Calculations on ε1-Cu3Ge ((001) plane strained biaxially by +0.75%) with r2SCAN (remark: without LO-TO splitting) yield a highest Γ-point phonon frequency of 234 1/cm.